Al2SiTe (I-42d) by optB88-vdW (remark: doubtful: it includes the strain energy of another functional's geometry) -> formation energy -0.28 eV atom⁻¹
Zr2Ni2Au (P4/mbm) by PBEsol+DMFT -> calculated VBM–CBM gap 0.00 eV